Computed values

bare Cu(111), S atom (bonded to C and S, and to Cu of the surface; one of 2 alike) of intact adsorbed Me2S2, coverage 1.14 per nm² / r²SCAN+rVV10 (remark: at best metastable, as a reacted form is lower) / bond length S-C 1.82 Å / bond length S-S 2.10 Å / bond length S-Cu (to the surface) 2.31 Å / height above the adsorbate-free surface's top heavy atom 2.4 Å